Computed values

Crystal & Case & Functional & Remark & Result \\
\hline
dissociation of adsorbed HCl into Cl* and H* on Rh(111) at a Cl precoverage of 4.0 nm⁻² & 1.01 nm² of surface per periodic cell & rev-vdW-DF2 & the saddle is mainly another motion than the bond's breaking & dTS(Cl-H), breaking bond 1.34 angstrom; absolute value of the transition-state imaginary frequency, frozen slab 138 1/cm; Bader charge on the adsorbate in the transition state (net) 0.01 e; zero-point energy contribution to the forward activation barrier -0.05 eV \\
the reaction HCl* + O* → OH* + Cl* on Ni/Si-terminated NiSi(010) (axes b < a < c) & - & rev-vdW-DF2 & - & dTS(Cl-H), breaking bond 1.42 angstrom; r(H···O) of the newly forming bond in the transition structure 1.46 angstrom; absolute value of the transition-state imaginary frequency, frozen slab 160 1/cm; Bader charge on the adsorbate in the transition state (net) -1.55 e; zero-point energy contribution to the forward activation barrier 0.00 eV \\
splitting of surface-bound HCl into surface-bound Cl and H on (112)-oriented, Si-terminated tetragonal MoSi2 predosed with oxygen to a surface density of 14.5 atoms/nm² & 1.24 nm² of surface per periodic cell & rev-vdW-DF2 & the layer has a lower arrangement that the search missed; the surface itself rearranges; the layer rearranges into a higher form than its reference, and a lower one may exist; may include a further rebuilding of the surface & dTS(Cl-H), breaking bond 1.49 angstrom; absolute value of the transition-state imaginary frequency, frozen slab 411 1/cm; Bader charge on the adsorbate in the transition state (net) -0.23 e; zero-point energy contribution to the forward activation barrier -0.08 eV \\
reaction HCl* → Cl* + H* on Al/Ni-terminated NiAl(110) precovered with 8.5 Cl per nm² & 0.94 nm² of surface per periodic cell & rev-vdW-DF2 & the barrier may be too high, as the path starts above the reactants' lowest state & dTS(Cl-H), breaking bond 1.49 angstrom; absolute value of the transition-state imaginary frequency, frozen slab 568 1/cm; Bader charge on the adsorbate in the transition state (net) -0.30 e; zero-point energy contribution to the forward activation barrier -0.07 eV \\
HCl* → Cl* + H* on O-precovered Mo(110) (10.7 O/nm²) & 1.12 nm² of surface per periodic cell & rev-vdW-DF2 & the layer has a lower arrangement that the search missed; the saddle is mainly another motion than the bond's breaking & dTS(Cl-H), breaking bond 1.35 angstrom; absolute value of the transition-state imaginary frequency, frozen slab 350 1/cm; Bader charge on the adsorbate in the transition state (net) -0.02 e; zero-point energy contribution to the forward activation barrier -0.05 eV \\
HCl* + * → Cl* + H* on Si-terminated Mo5Si3(110), with * a surface site & - & rev-vdW-DF2 & - & dTS(Cl-H), breaking bond 1.41 angstrom; absolute value of the transition-state imaginary frequency, frozen slab 74 1/cm; Bader charge on the adsorbate in the transition state (net) -0.23 e; zero-point energy contribution to the forward activation barrier -0.05 eV \\